* Nb5N6 in P63/mcm: DFT (PBEsol) (remark: doubtful: it includes the strain energy of another functional's geometry) E_form -1.37 eV per atom
* Al2Ga2N3P in Pm: WC calculated E_g^dir 0.310 eV